Computed values

Formula; System; Theory; Remark; Result
clean (001)-oriented C54 TiSi2 surface; "N atom (in C2H6N; bonded to 2 C, and to Ti of the surface) of reacted Ta(NMe2)5 (split into C8H24N4Ta (on Si and Ti) and C2H6N (on Ti)), adsorbate coverage of 0.64 per nm²"; RPBE ΔSCF on r2SCAN+rVV10 geometries; "its lab check passed, but had no case like this; the thin slab distorts; the surface is metastable, as it has a lower form; other products may be lower"; N 1s core-level binding energy (CLBE, Fermi-level reference, aligned to one measured peak) 397.65 eV
AlN(0001) with three NH2 and one NH3 per four outermost Al atoms, one on each; "surface N atom (bonded to 3 H and Al; donating an H bond to F, donating 3 H bonds to N; level with the adsorbate-free surface's top heavy atom) beside reacted XeF2 (split into Xe (with no bond to the surface), F (with no bond to the surface) and F (on Al)), adsorbate coverage of 1.00 per nm²"; r2SCAN ΔSCF on r2SCAN+rVV10 geometries; "its lab check passed, but had no case like this; the slab has an unscreened polarization field; the slab's own field lowers the top's lines by roughly 0.55 eV against the substrate's; other products may be lower"; "binding energy Eb of the nitrogen 1s level with respect to the vacuum level of the surface without adsorbates (calibrated to one measured line) 402.60 eV; N 1s BE shift from the substrate signal 1.90 eV; N 1s core-level shift excluding final-state screening, relative to the same line of the substrate 0.74 eV"
(0001) face of beta-Si3N4 bearing 6.0 NH2 and 6.0 NH species per square nanometre; "N atom (in ClH3NSi; bonded to 2 H and Si; accepting an H bond from N) of the adsorbed product of the step N-SiHCl2* + NH3 → N-SiHCl(NH2)* + HCl (earlier: SiHCl3 binds at N-H and loses Cl as HCl), adsorbate coverage of 0.67 per nm²"; HSE06 ΔSCF on r2SCAN+rVV10 geometries; "its lab check passed, but had no case like this; the product may have lower forms"; "binding energy Eb of the nitrogen 1s level with respect to the vacuum level of the surface without adsorbates (calibrated to one measured line) 403.39 eV; N 1s BE shift from the substrate signal 2.96 eV"
clean Si-Co-Si trilayer-terminated CoSi2(111); N atom (bonded to 3 C, and to Si of the surface) of intact adsorbed NMe3, adsorbate coverage of 0.91 per nm²; PBEsol ΔSCF on r2SCAN+rVV10 geometries; its lab check passed, but had no case like this; N 1s core-level binding energy (CLBE, Fermi-level reference, aligned to one measured peak) 400.75 eV
Al2O3 on In3GaZn2O8 (both amorphous); "added N atom (bonded to 1 O at 1.54 Å and 3 Al at 1.87 to 2.01 Å; 5.2 Å into the amorphous Al2O3 from the interface) at an O vacancy with added N (charge +1; 5.2 Å into the amorphous Al2O3 from the interface) in a stack"; HSE06 ΔSCF; "atoms' shifts narrowly missed their lab check; one small model of the interface; includes a wider rearrangement of the stack"; N 1s BE vs. amorphous In3GaZn2O8 VBM (calibrated to one measured line) 396.70 eV
bare Mo(110); N atom (bonded to 3 F, and to Mo of the surface) of intact adsorbed NF3, coverage 0.89 per nm²; r2SCAN ΔSCF on r2SCAN+rVV10 geometries; "its lab check passed, but had no case like this; at best metastable, as a reacted form is lower"; N 1s core-level binding energy (CLBE, Fermi-level reference, aligned to one measured peak) 404.80 eV
amorphous HfO2 between TiN(001) electrodes; "N atom (bonded to 5 Ti at 2.05 to 2.14 Å; in the electrode's outer plane) in a stack"; r2SCAN ΔSCF; "atoms' shifts narrowly missed their lab check; one small model of the interface; the stack has a lower, rebuilt form"; "N 1s core-electron binding energy (CEBE) from the Fermi level, with one-line calibration to experiment 396.66 eV; N 1s binding energy shift relative to the average peak position in the electrode interior -0.46 eV"
Si(100)-(2×1) with two Cl atoms per dimer, one at each end; "N atom (in C4H12N2Sn; bonded to 2 C and Sn; N-C 1.44 to 1.45 Å, N-Sn 2.02 Å) of reacted Sn(NMe2)4 (split into C4H12Cl2N2Sn (with Cl2 from the slab, with no bond to the surface) and 2 × C2H6N (on Si)), adsorbate coverage of 0.85 per nm²"; PBEsol ΔSCF on r2SCAN+rVV10 geometries; "its lab check passed, but had no case like this; other products may be lower"; binding energy Eb of the nitrogen 1s level with respect to the vacuum level of the surface without adsorbates (calibrated to one measured line) 403.61 eV
bare amorphous InGaZnO4; N atom (bonded to 2 C and Sn) of intact adsorbed Sn(NMe2)4, coverage 0.86 per nm²; r2SCAN ΔSCF on r2SCAN+rVV10 geometries; "its lab check passed, but had no case like this; one small patch, and a learned potential made the glass"; binding energy Eb of the nitrogen 1s level with respect to the vacuum level of the surface without adsorbates (calibrated to one measured line) 403.63 eV
Si0.5Ge0.5(100)-(2×1) with the dangling bond of every dimer atom saturated by one H; "N atom (bonded to 3 C; one of 2 alike) of intact adsorbed 1,3-dimethylimidazol-2-ylidene, adsorbate coverage of 0.82 per nm²"; r2SCAN ΔSCF on r2SCAN+rVV10 geometries; "one random arrangement of the alloy; at best metastable, as a reacted form is lower; a bond of the surface opens; less sure, as electrons probably drifted into a level that the hole pulls down"; binding energy Eb of the nitrogen 1s level with respect to the vacuum level of the surface without adsorbates (calibrated to one measured line) 406.53 eV
clean RuAl(110) slab; "N atom (in C6H18N3Si; bonded to 2 C and Si; N-C 1.42 to 1.46 Å, N-Si 1.81 Å) of reacted SiH(NMe2)3 (split into C6H18N3Si (on Ru) and H (on Ru)), adsorbate coverage of 1.00 per nm²"; PBEsol ΔSCF on r2SCAN+rVV10 geometries; "its lab check passed, but had no case like this; other products may be lower"; N 1s core-level binding energy (CLBE, Fermi-level reference, aligned to one measured peak) 398.30 eV
amorphous Al2O3 with a surface OH density of 7.2 nm⁻²; N atom (bonded to 2 C, and to Al of the surface) of intact adsorbed imidazole, adsorbate coverage of 0.90 per nm²; r2SCAN ΔSCF on r2SCAN+rVV10 geometries; "one small patch, and a learned potential made the glass; the surface is metastable, as it has a lower form"; binding energy Eb of the nitrogen 1s level with respect to the vacuum level of the surface without adsorbates (calibrated to one measured line) 405.48 eV
hydroxylated (111) surface of bixbyite-type In2O3 with a bridging OH coverage of 3.4 nm⁻²; "N atom (in C6H18HfN3; bonded to 2 C and Hf; accepting an H bond from O; one of 3 alike) of the adsorbed product of the step O-H* + Hf(NMe2)4 → O-Hf(NMe2)3* + HNMe2, adsorbate coverage of 0.56 per nm²"; PBEsol ΔSCF on r2SCAN+rVV10 geometries; "its lab check passed, but had no case like this; the product may have lower forms"; binding energy Eb of the nitrogen 1s level with respect to the vacuum level of the surface without adsorbates (calibrated to one measured line) 402.03 eV
silanol-terminated SiO2 (α-cristobalite, (101) face) with 4.9 single ≡Si–OH sites per nm²; "N atom (in C8H23HfN4; bonded to H, N and Hf; accepting an H bond from O) of the adsorbed product of the step O-Hf(NEtMe)3* + Me2NNH2 → O-Hf(NEtMe)2(NHNMe2)* + HNEtMe (earlier: Hf(NEtMe)4 binds at O-H and loses NEtMe as HNEtMe), adsorbate coverage of 0.61 per nm²"; HSE06 ΔSCF on r2SCAN+rVV10 geometries; "its lab check passed, but had no case like this; the product may have lower forms"; binding energy Eb of the nitrogen 1s level with respect to the vacuum level of the surface without adsorbates (calibrated to one measured line) 403.75 eV
bare Rh(111); N atom (bonded to 2 H and C, and to Rh of the surface) of intact adsorbed aniline, coverage 1.01 per nm²; PBEsol ΔSCF on r2SCAN+rVV10 geometries; its lab check passed, but had no case like this; N 1s core-level binding energy (CLBE, Fermi-level reference, aligned to one measured peak) 400.27 eV
gaseous tetrakis(isocyanato)silane (Si(NCO)4); "N atom (bonded to C and Si; one of 4 alike), free molecule"; RPBE ΔSCF on r2SCAN+rVV10 geometries; -; "vacuum-referenced N 1s core-level binding energy calibrated against one experimental peak 405.79 eV; N 1s chemical shift referenced to the nitrogen atom bonded to 3 H in the free NH3 molecule 0.27 eV"
Ru(0001)-(2×2) with 0.25 ML of O in hcp sites; N atom (bonded to N) of intact adsorbed N2, adsorbate coverage of 0.99 per nm²; PBEsol ΔSCF on r2SCAN+rVV10 geometries; -; N 1s core-level binding energy (CLBE, Fermi-level reference, aligned to one measured peak) 398.78 eV
amorphous HfO2 with a surface OH density of 6.7 nm⁻²; N atom (bonded to 2 H and C, and to Hf of the surface) of intact adsorbed BuNH2, adsorbate coverage of 0.84 per nm²; PBEsol ΔSCF on r2SCAN+rVV10 geometries; "its lab check passed, but had no case like this; one small patch, and a learned potential made the glass"; binding energy Eb of the nitrogen 1s level with respect to the vacuum level of the surface without adsorbates (calibrated to one measured line) 404.46 eV
clean MgO(100) slab; "N atom (bonded to 2 C and Hf, and to Mg of the surface; N-C 1.46 Å, N-Hf 2.15 Å, N-surface Mg 2.29 Å; one of 2 alike) of intact adsorbed Hf(NMe2)4, adsorbate coverage of 0.71 per nm²"; HSE06 ΔSCF on r2SCAN+rVV10 geometries; its lab check passed, but had no case like this; binding energy Eb of the nitrogen 1s level with respect to the vacuum level of the surface without adsorbates (calibrated to one measured line) 402.40 eV
gaseous tris(dimethylamido)aluminium (Al(NMe2)3); "N atom (bonded to 2 C and Al; one of 3 alike), free molecule"; HSE06 ΔSCF on r2SCAN+rVV10 geometries; its lab check passed, but lacked some of these elements; "vacuum-referenced N 1s core-level binding energy calibrated against one experimental peak 403.45 eV; N 1s chemical shift referenced to the nitrogen atom bonded to 3 H in the free NH3 molecule -2.07 eV"
hydroxylated m-ZrO2(-111) at a bridging OH coverage of 4.5 nm⁻²; "N atom (in C7H12NOZr; bonded to 2 C and Zr, and to Zr of the surface) of the adsorbed product of the step O-Zr(C5H5)(NMe2)2* + H2O → O-Zr(C5H5)(NMe2)(OH)* + HNMe2 (earlier: ZrCp(NMe2)3 binds at O-H and loses NMe2 as HNMe2), adsorbate coverage of 0.75 per nm²"; r2SCAN ΔSCF on r2SCAN+rVV10 geometries; "its lab check passed, but had no case like this; the product may have lower forms"; binding energy Eb of the nitrogen 1s level with respect to the vacuum level of the surface without adsorbates (calibrated to one measured line) 402.65 eV
clean TiN(100) slab; "surface N atom (bonded to 5 Ti, and to Hf of the adsorbate; level with the adsorbate-free surface's top heavy atom) beside intact adsorbed Hf(OMe)4, adsorbate coverage of 0.86 per nm²"; RPBE ΔSCF on r2SCAN+rVV10 geometries; its lab check passed, but had no case like this; "N 1s core-level binding energy (CLBE, Fermi-level reference, aligned to one measured peak) 397.61 eV; N 1s BE shift from the substrate signal 0.39 eV"
gaseous bis(1-dimethylamino-2-methyl-2-propoxo)germanium (Ge(dmamp)2); N atom (bonded to 3 C), isolated molecule; HSE06 ΔSCF on r2SCAN+rVV10 geometries; -; "vacuum-referenced N 1s core-level binding energy calibrated against one experimental peak 404.63 eV; N 1s chemical shift referenced to the nitrogen atom bonded to 3 H in the free NH3 molecule -0.89 eV"
GaN(0001), with OH on three in four of the top Ga atoms and H2O on the rest; -; HSE06 ΔSCF on r2SCAN+rVV10 geometries; "its lab check passed, but had no case like this; the slab has an unscreened polarization field; the surface is metastable, as it has a lower form"; interior N 1s XPS peak position (ca. 6 Å deep) on a vacuum-referenced binding-energy scale calibrated with one measured line 402.36 eV
bare Ir(111); "N atom (bonded to 2 C and Hf; one of 2 alike) of intact adsorbed Hf(NMe2)4, coverage 0.98 per nm²"; r2SCAN ΔSCF on r2SCAN+rVV10 geometries; its lab check passed, but had no case like this; N 1s core-level binding energy (CLBE, Fermi-level reference, aligned to one measured peak) 397.37 eV
Si3N4 on (001) silicon; mean line of the regular N atoms inside the amorphous Si3N4 in a stack; r2SCAN ΔSCF on HSE06 geometries; one small model of the interface; depth of the N 1s core level below the Si valence band maximum, calibrated using one measured XPS peak 397.53 eV
SiO2 on the polar planes of Al0.25Ga0.75N; mean line of the regular N atoms inside the Al0.25Ga0.75N in a stack; PBEsol ΔSCF on HSE06 geometries; one small model of the interface; N 1s core-level energy below the Al0.25Ga0.75N valence band maximum, with one-point calibration to experiment 395.95 eV